Calculations on the recoil ejection of SiF from the surface of H-capped Si(110) (one H per first-layer Si) functionalized with 7.2 F per nm² by displacement of H (8.874 eV center-of-mass recoil of SiF along the outward normal, with its Si atom 1.33 Å below the highest atom and 3 Si-Si bonds to the substrate, cell area 1.25 nm², T = 0 K, one trajectory) with r2SCAN molecular dynamics yield a peak restoring force on the SiF group of 3.96 eV/Å, a SiF rise at max. force of 1.08 Å, a SiF exit angle relative to the normal as it clears the surface of 51 °, an E<sub>trans</sub>,∥(SiF) on clearing the surface of 0.47 eV, an internal (rotational + vibrational) kinetic energy of the ejected SiF as it comes clear of 0.03 eV and a slab kinetic energy at the moment of SiF escape of 1.53 eV.